First-principles data

Calculations on Co4Hf4Si7 (I4/mmm) with LAK yield a DOS within ~0.4 eV of EF of 0.375 states/eV per atom.

Calculations on Ta2Nb2VMoN6 (P-6) with DFT (LDA) yield a DOS within ~0.4 eV of EF of 0.342 states/eV per atom.

With DFT-PBEsol, we obtain for MoHfN2 (P3m1, no. 156) (biaxial ε∥ = -2.4%, (0001) plane) a DOS within ~0.4 eV of EF of 0.330 states/eV per atom, a strain energy of 23.99 meV atom⁻¹ and an average in-plane normal stress (+ tensile, − compressive) of -15.39 GPa.

With DFT-PBE, we obtain for ordered Ta1.5Nb0.5CrN3 (Pm, no. 6) (ferromagnetic) a DOS within ~0.4 eV of EF of 0.421 states/eV per atom, a spin polarization near the Fermi level of 63.12 % and a largest atomic spin magnetic moment of 1.507 μB.

Calculations on Al6CoIr5 (Cmmm, no. 65) with DFT-PBE yield a DOS within ~0.4 eV of EF of 0.250 states/eV per atom, a spin polarization near the Fermi level of 26.06 % and a largest atomic spin magnetic moment of 0.669 μB.

Calculations on Mn3NiCu2Al6 (P2/m) (at 3 GPa) with DFT-PBE yield a DOS within ~0.4 eV of EF of 0.457 states/eV per atom, a spin polarization near the Fermi level of -18.69 % and a largest atomic spin magnetic moment of 2.093 μB.

Calculations on VZrP (Pnma, no. 62) (biaxial ε∥ = -1%, (100) plane) with DFT-PBEsol yield a DOS within ~0.4 eV of EF of 0.497 states/eV per atom, a strain energy of 3.597 meV atom⁻¹ and an average in-plane normal stress (+ tensile, − compressive) of -3.567 GPa.

With DFT (LDA), we obtain for VTi3Si8 (Amm2, no. 38) a DOS within ~0.4 eV of EF of 0.367 states/eV per atom.